Relaxed structures from a DFT study of H2 adsorbed on Al/Sc-terminated Al3Sc(111) precovered with 8.6 Cl per nm²

They can include metastable forms and reference structures, such as a clean host or a free molecule. Learned potentials proposed many of the starting structures, and made any amorphous part.

A slab (Al48Cl10H2Sc16), relaxed in rev-vdW-DF2 with the first 32 atoms held:
76
Lattice="11.5808 0 0 -5.7904 10.0292 0 0 0 25" pbc="T T F"
Sc 0 0 6
Al 2.895 0 6
Sc 5.79 0 6
Al 8.686 0 6
Al -1.448 2.507 6
Al 1.448 2.507 6
Al 4.343 2.507 6
Al 7.238 2.507 6
Sc -2.895 5.015 6
Al 0 5.015 6
Sc 2.895 5.015 6
Al 5.79 5.015 6
Al -4.343 7.522 6
Al -1.448 7.522 6
Al 1.448 7.522 6
Al 4.343 7.522 6
Al 1.448 0.836 8.364
Al 4.343 0.836 8.364
Al 7.238 0.836 8.364
Al 10.133 0.836 8.364
Sc 0 3.343 8.364
Al 2.895 3.343 8.364
Sc 5.79 3.343 8.364
Al 8.686 3.343 8.364
Al -1.448 5.85 8.364
Al 1.448 5.85 8.364
Al 4.343 5.85 8.364
Al 7.238 5.85 8.364
Sc -2.895 8.358 8.364
Al 0 8.358 8.364
Sc 2.895 8.358 8.364
Al 5.79 8.358 8.364
Al 5.843 1.637 10.746
Al 0.002 1.677 10.731
Sc 2.931 1.681 10.702
Al -1.484 4.184 10.691
Al 4.3 4.206 10.736
Al 7.257 4.207 10.748
Al -2.885 6.671 10.718
Al -4.374 9.223 10.732
Al 1.411 9.183 10.744
Al 4.371 9.228 10.658
Sc 8.706 1.674 10.752
Al 1.457 4.186 10.775
Sc -0.02 6.661 10.794
Al 2.902 6.67 10.777
Sc 5.786 6.707 10.784
Al -1.43 9.229 10.764
Al 1.385 2.455 12.924
Al 2.935 9.917 12.891
Al 2.87 0.028 13.043
Al 4.43 2.587 12.978
Al 5.813 4.955 13.009
Al -1.549 7.547 13.007
Al 1.443 7.567 13.03
Al -4.323 7.655 13.002
Al 7.26 2.522 13.065
Al -0.025 4.871 13.106
Al 4.245 7.578 13.07
Sc 11.536 0.052 13.192
Al -1.456 2.587 13.17
Sc 8.664 5.049 13.195
Sc 5.805 0.019 13.295
Sc 2.868 4.999 13.292
Cl 3.647 3.207 15.023
Cl -1.904 6.527 15.043
Cl 10.47 1.376 15.14
Cl 6.94 1.572 15.102
Cl 0.98 5.002 15.13
Cl 6.872 4.98 15.051
Cl 3.927 6.563 15.081
Cl 0.959 8.36 15.084
Cl 6.572 8.525 15.05
Cl -1.912 10.025 15.08
H 1.952 1.362 17.319
H 1.242 1.6 17.379

A slab (Al48Cl10H2Sc16), relaxed in rev-vdW-DF2 with the first 32 atoms held:
76
Lattice="11.5808 0 0 -5.7904 10.0292 0 0 0 25" pbc="T T F"
Sc 0 0 6
Al 2.895 0 6
Sc 5.79 0 6
Al 8.686 0 6
Al -1.448 2.507 6
Al 1.448 2.507 6
Al 4.343 2.507 6
Al 7.238 2.507 6
Sc -2.895 5.015 6
Al 0 5.015 6
Sc 2.895 5.015 6
Al 5.79 5.015 6
Al -4.343 7.522 6
Al -1.448 7.522 6
Al 1.448 7.522 6
Al 4.343 7.522 6
Al 1.448 0.836 8.364
Al 4.343 0.836 8.364
Al 7.238 0.836 8.364
Al 10.133 0.836 8.364
Sc 0 3.343 8.364
Al 2.895 3.343 8.364
Sc 5.79 3.343 8.364
Al 8.686 3.343 8.364
Al -1.448 5.85 8.364
Al 1.448 5.85 8.364
Al 4.343 5.85 8.364
Al 7.238 5.85 8.364
Sc -2.895 8.358 8.364
Al 0 8.358 8.364
Sc 2.895 8.358 8.364
Al 5.79 8.358 8.364
Al 5.843 1.637 10.746
Al 0.002 1.677 10.731
Sc 2.931 1.681 10.702
Al -1.484 4.184 10.691
Al 4.301 4.206 10.737
Al 7.257 4.207 10.748
Al -2.885 6.671 10.718
Al -4.374 9.223 10.732
Al 1.411 9.183 10.744
Al 4.371 9.228 10.658
Sc 8.706 1.674 10.752
Al 1.457 4.186 10.776
Sc -0.02 6.661 10.794
Al 2.902 6.67 10.777
Sc 5.786 6.707 10.784
Al -1.43 9.229 10.764
Al 1.385 2.454 12.924
Al 2.936 9.917 12.891
Al 2.87 0.028 13.043
Al 4.43 2.587 12.978
Al 5.813 4.955 13.009
Al -1.549 7.547 13.007
Al 1.443 7.566 13.03
Al -4.323 7.655 13.002
Al 7.26 2.522 13.065
Al -0.025 4.87 13.106
Al 4.245 7.577 13.07
Sc 11.536 0.051 13.192
Al -1.456 2.587 13.169
Sc 8.664 5.049 13.195
Sc 5.805 0.019 13.295
Sc 2.868 4.999 13.292
Cl 3.645 3.205 15.023
Cl -1.904 6.527 15.043
Cl 10.469 1.375 15.139
Cl 6.94 1.572 15.102
Cl 0.979 5.002 15.131
Cl 6.871 4.98 15.051
Cl 3.927 6.563 15.081
Cl 0.96 8.36 15.085
Cl 6.572 8.525 15.051
Cl -1.911 10.024 15.08
H 1.25 1.647 17.315
H 1.893 1.263 17.361

A slab (Al48Cl10H2Sc16), relaxed in rev-vdW-DF2 with the first 32 atoms held:
76
Lattice="11.5808 0 0 -5.7904 10.0292 0 0 0 25" pbc="T T F"
Sc 0 0 6
Al 2.895 0 6
Sc 5.79 0 6
Al 8.686 0 6
Al -1.448 2.507 6
Al 1.448 2.507 6
Al 4.343 2.507 6
Al 7.238 2.507 6
Sc -2.895 5.015 6
Al 0 5.015 6
Sc 2.895 5.015 6
Al 5.79 5.015 6
Al -4.343 7.522 6
Al -1.448 7.522 6
Al 1.448 7.522 6
Al 4.343 7.522 6
Al 1.448 0.836 8.364
Al 4.343 0.836 8.364
Al 7.238 0.836 8.364
Al 10.133 0.836 8.364
Sc 0 3.343 8.364
Al 2.895 3.343 8.364
Sc 5.79 3.343 8.364
Al 8.686 3.343 8.364
Al -1.448 5.85 8.364
Al 1.448 5.85 8.364
Al 4.343 5.85 8.364
Al 7.238 5.85 8.364
Sc -2.895 8.358 8.364
Al 0 8.358 8.364
Sc 2.895 8.358 8.364
Al 5.79 8.358 8.364
Sc 8.677 1.655 10.713
Al -1.495 4.178 10.673
Al 4.288 4.19 10.738
Al 7.245 4.191 10.729
Al 2.917 6.647 10.74
Al -2.871 6.663 10.677
Sc 0 6.682 10.736
Al 1.385 9.194 10.713
Al 4.379 9.226 10.738
Al 5.813 1.644 10.755
Al -0.009 1.661 10.775
Sc 2.895 1.682 10.762
Al 1.437 4.209 10.764
Sc 5.816 6.693 10.775
Al -4.366 9.192 10.76
Al -1.446 9.198 10.778
Al 1.356 2.516 13.006
Al -1.488 2.649 12.991
Al 4.399 2.592 12.998
Al 5.824 4.961 12.977
Al -1.544 7.449 12.992
Al 4.277 7.523 13.008
Al 1.481 7.603 12.981
Al -2.863 9.999 13.005
Al 2.919 9.951 12.968
Al 7.279 2.505 13.063
Al -0.05 4.983 13.065
Al -4.234 7.587 13.085
Sc -2.899 5.035 13.156
Sc -0.002 0.014 13.271
Sc 5.795 0.015 13.274
Sc 2.852 5.027 13.278
Cl 9.663 0.248 15.014
Cl 3.804 3.367 15.045
Cl 6.849 5.066 15.015
Cl 0.726 8.27 15.033
Cl 3.857 0.025 15.053
Cl 6.77 1.637 15.095
Cl 0.97 1.665 15.061
Cl 0.936 5.044 15.102
Cl 3.838 6.673 15.061
Cl 6.644 8.381 15.094
H -1.999 4.633 15.159
H -1.984 5.414 15.155
